DFT results

amorphous In-Ga oxide (In:Ga = 3:1), Ga atom (bonded to 4 O; 3.26 Å from the defect) at interstitial H (charge +1; as a hydroxyl; nearest metals In at 2.5 Å, In at 2.7 Å, In at 2.7 Å, In at 2.9 Å and In at 3.2 Å)
functional: LAK on r²SCAN geometries
remark: such values missed their lab check; a learned potential made the glass
quadrupole coupling C_Q of ⁷¹Ga: 18.8 MHz

amorphous InGaZnO_x (In/Ga/Zn molar ratio 2/1/3), Ga atom (bonded to 4 O at 1.82 to 1.85 Å), defect-free, quenched sample 1
functional: HSE06 on r²SCAN geometries
remark: such values missed their lab check; a learned potential made the glass
quadrupole coupling C_Q of ⁷¹Ga: 17.4 MHz

amorphous InGaZnO_x (In/Ga/Zn molar ratio 4/2/3), Ga atom (bonded to 5 O; 3.96 Å from the defect) at an O vacancy holding one H (charge -1; as H on metal; the missing O was bonded to 3 In; nearest metals In at 1.7 Å, In at 2.1 Å, In at 2.3 Å, Ga at 3.0 Å and Zn at 3.1 Å)
functional: LAK on r²SCAN geometries
remark: such values missed their lab check; a learned potential made the glass; it may ionize in a larger cell; metals trap two of the electrons, and in HSE06 such forms are almost never as stable as charge +1
quadrupole coupling C_Q of ⁷¹Ga: 11.1 MHz

amorphous InGaZnO_x (In/Ga/Zn molar ratio 2/2/1), Ga atom (bonded to 5 O at 1.82 to 2.10 Å), defect-free, quenched sample 7
functional: r²SCAN with semicore states
remark: such values missed their lab check; a learned potential made the glass
quadrupole coupling C_Q of ⁷¹Ga: 14.3 MHz